Computed values

Compound  Symmetry  Case  experiment  Functional  Remark  Result
EuHfCu7  C2/m, No. 12  -  -  PBE+U  -  ΔE_f -0.05 eV per atom
In2GaP3  P3m1, No. 156  +0.5% biaxial strain in the (0001) plane  -  GGA-PBEsol  -  theoretical energy band gap 0.51 eV
LaYAl2O6  P4/mmm, No. 123  -  -  r²SCAN  -  ΔE_f -3.57 eV per atom
rhombohedral BiFeO3  R3c  -1.2% biaxial strain in the (0001) plane  -  GGA-PBEsol  -  theoretical energy band gap 0.81 eV
alpha-wolfram  -  -  shear modulus = 160.6 GPa (bcc), Young's modulus = 407 GPa (bcc, 293 K), C11 = 501 GPa (bcc), C12 = 203 GPa (cubic, single crystal, 298 K)  r²SCAN  -  density of states N(E) averaged over approximately E_F ± 0.2 eV 0.388 states/eV per atom; average electron speed at the Fermi level 8.752 10⁵ m/s; shear modulus (VRH average) 159.7 GPa; Hill-averaged Young's modulus 412.9 GPa; elastic stiffness c11 571.4 GPa; elastic stiffness c12 211.3 GPa
CuS (copper(II) sulphide)  P6_3mc, No. 186  -  -  DFT-LDA  -  density of states N(E) averaged over approximately E_F ± 0.2 eV 0.737 states/eV per atom
Se  P3121  +3% biaxial strain in the (0001) plane, other dimensions held  unstrained Se (grey (trigonal), P3121): band gap = 1.8 eV  DFT-LDA  -  theoretical energy band gap 0.34 eV
NbNi2Ga  P4/mmm, No. 123  -  -  GGA-PBEsol  -  density of states N(E) averaged over approximately E_F ± 0.2 eV 0.682 states/eV per atom; average electron speed at the Fermi level 4.496 10⁵ m/s
V3Al2N  P4_132, No. 213  +1% biaxial strain in the (001) plane  -  LAK  -  theoretical energy band gap 0.00 eV
rutile titanium(IV) oxide  P4_2/mnm, No. 136  -  -  GGA-PBEsol  doubtful: two programs disagree under PBEsol  lowest optical-branch frequency at the BZ center (negative for an imaginary mode) 65.01 cm-1
RhCo  Pm-3m  -  -  MS2  doubtful: it includes the strain energy of another functional's geometry  ΔE_f -0.04 eV per atom
ordered MoS1.5Se0.5  -  free-standing 2D crystal  -  HSE06@PBE  doubtful  electron affinity 3.80 eV